wulfenite (lead molybdate) (space group I4$_1$/a); PBE+U; electronic permittivity 5.07